Computed values

Sc5Ge3 (P63/mcm) (r2SCAN structure) was studied in hybrid DFT (HSE06), where its Fermi velocity averaged over the Fermi surface equals 2.61 ×10⁵ m/s.
NbAu2 (P6/mmm) (r2SCAN structure) was studied in LAK (remark: the lattice has imaginary phonons at 295 K in one or more functionals), where its Fermi velocity averaged over the Fermi surface equals 7.85 ×10⁵ m/s.
Pt3O4 (Pm-3n) (r2SCAN structure) was studied in LAK, where its Fermi velocity averaged over the Fermi surface equals 3.85 ×10⁵ m/s.
Within LAK, beta-Ta2H (C222) (r2SCAN structure, axes a < b < c) is found to have a Fermi velocity averaged over the Fermi surface of 6.66 ×10⁵ m/s.
the zirconium germanide Zr5Ge3 (P6_3/mcm) (r2SCAN lattice parameters and atomic positions) was studied in DFT-PBEsol, where its Fermi velocity averaged over the Fermi surface equals 3.75 ×10⁵ m/s.
ZrPdSi (Pnma) (r2SCAN structure, axes b < a < c) was studied in hybrid DFT (HSE06) (remark: its Fermi surface is small, so slight doping could change this greatly), where its Fermi velocity averaged over the Fermi surface equals 4.20 ×10⁵ m/s.
Within r2SCAN + spin-orbit coupling, the lanthanum ruthenium germanide LaRuGe3 (I4mm) (r2SCAN lattice parameters and atomic positions) is found to have a Fermi velocity averaged over the Fermi surface of 5.86 ×10⁵ m/s.
Within LAK, Pb2BiAuTe2S3 (Pmmn) (r2SCAN structure, axes a < c < b) (remark: without dispersion, so weakly bound layers or chains may lie too far apart) is found to have a Fermi velocity averaged over the Fermi surface of 8.90 ×10⁵ m/s.
NiAs-type AuSn (r2SCAN lattice parameters and atomic positions) was studied in DFT (r2SCAN), where its Fermi velocity averaged over the Fermi surface equals 12.6 ×10⁵ m/s.
Pt2CdZn (P4/mmm) (r2SCAN structure) was studied in hybrid DFT (HSE06), where its Fermi velocity averaged over the Fermi surface equals 14.1 ×10⁵ m/s.
NiTe (R-3m) (r2SCAN structure) was studied in DFT (r2SCAN) (remark: without dispersion, so weakly bound layers or chains may lie too far apart), where its Fermi velocity averaged over the Fermi surface equals 5.23 ×10⁵ m/s.
Within DFT-PBEsol, Ti2CS (P6_3/mmc) (r2SCAN lattice parameters and atomic positions) is found to have a Fermi velocity averaged over the Fermi surface of 4.32 ×10⁵ m/s.
B19 MoPt (at the r2SCAN equilibrium geometry, lattice constants ordered b < a < c) was studied in r2SCAN + spin-orbit coupling, where its Fermi velocity averaged over the Fermi surface equals 5.17 ×10⁵ m/s.
Within hybrid DFT (HSE06), ScPtZn intermetallic (Cmcm) (structure optimized with r2SCAN, axes chosen so that b > c > a) is found to have a Fermi velocity averaged over the Fermi surface of 7.61 ×10⁵ m/s.
the zirconium nickel oxide Zr3NiO (Cmcm) (structure optimized with r2SCAN, axes chosen so that b > c > a) was studied in DFT-PBEsol, where its Fermi velocity averaged over the Fermi surface equals 3.29 ×10⁵ m/s.
CaAu4Cd2 (I4/mmm) (r2SCAN structure) was studied in hybrid DFT (HSE06), where its Fermi velocity averaged over the Fermi surface equals 10.9 ×10⁵ m/s.
LaNi intermetallic (Cmcm) (structure optimized with r2SCAN, axes chosen so that b > c > a) was studied in r2SCAN + spin-orbit coupling, where its Fermi velocity averaged over the Fermi surface equals 4.78 ×10⁵ m/s.
Within DFT (r2SCAN), the lanthanum palladium silicide LaPd2Si2 (I4/mmm) (r2SCAN lattice parameters and atomic positions) is found to have a Fermi velocity averaged over the Fermi surface of 6.78 ×10⁵ m/s.
Within hybrid DFT (HSE06), 1T-CoTe2 (r2SCAN lattice parameters and atomic positions) (remark: without dispersion, so weakly bound layers or chains may lie too far apart) is found to have a Fermi velocity averaged over the Fermi surface of 8.62 ×10⁵ m/s.
LaMg2Pd intermetallic (Cmcm) (structure optimized with r2SCAN, axes chosen so that b > c > a) was studied in hybrid DFT (HSE06), where its Fermi velocity averaged over the Fermi surface equals 5.09 ×10⁵ m/s.
Os (P6_3/mmc) (r2SCAN lattice parameters and atomic positions) was studied in DFT-PBEsol, where its Fermi velocity averaged over the Fermi surface equals 8.18 ×10⁵ m/s.
Within hybrid DFT (HSE06), Heusler Ni2ZrIn (Fm-3m) (r2SCAN lattice parameters and atomic positions) is found to have a Fermi velocity averaged over the Fermi surface of 4.63 ×10⁵ m/s.
Ta2B (I4/mcm) (r2SCAN structure) was studied in r2SCAN + spin-orbit coupling (remark: the lattice has imaginary phonons at 295 K in one or more functionals), where its Fermi velocity averaged over the Fermi surface equals 5.07 ×10⁵ m/s.
the rhodium antimonide Rh2Sb (Pnma) (at the r2SCAN equilibrium geometry, lattice constants ordered b < a < c) was studied in hybrid DFT (HSE06), where its Fermi velocity averaged over the Fermi surface equals 3.16 ×10⁵ m/s.
Li2Sr3 (P42/mnm) (r2SCAN structure) was studied in hybrid DFT (HSE06) (remark: the structure isn't fully relaxed), where its Fermi velocity averaged over the Fermi surface equals 4.62 ×10⁵ m/s.
the hafnium antimonide HfSb2 (P4/nmm) (r2SCAN lattice parameters and atomic positions) was studied in DFT-PBEsol, where its Fermi velocity averaged over the Fermi surface equals 6.81 ×10⁵ m/s.
Within LAK, the strontium nickel phosphide SrNi5P3 (Cmcm) (structure optimized with r2SCAN, axes chosen so that b > c > a) is found to have a Fermi velocity averaged over the Fermi surface of 2.97 ×10⁵ m/s.
Within DFT-PBEsol, NiBi2 intermetallic (C2/m) (crystal structure from r²SCAN, cell edges b, c, a in order of increasing length) is found to have a Fermi velocity averaged over the Fermi surface of 5.95 ×10⁵ m/s.
the palladium phosphide Pd3P (Pnma) (r2SCAN cell and atomic positions, with b > a > c) was studied in DFT (r2SCAN), where its Fermi velocity averaged over the Fermi surface equals 5.19 ×10⁵ m/s.
Within LAK, the indium tantalum sulfide InTaS2 (P6_3/mmc) (r2SCAN lattice parameters and atomic positions) (remark: without dispersion, so weakly bound layers or chains may lie too far apart) is found to have a Fermi velocity averaged over the Fermi surface of 5.49 ×10⁵ m/s.
Within hybrid DFT (HSE06), YCuPb intermetallic (P6_3mc) (r2SCAN lattice parameters and atomic positions) is found to have a Fermi velocity averaged over the Fermi surface of 6.77 ×10⁵ m/s.
Pd5Al3 intermetallic (Pbam) (r2SCAN cell and atomic positions, with b > a > c) was studied in DFT-PBEsol, where its Fermi velocity averaged over the Fermi surface equals 4.91 ×10⁵ m/s.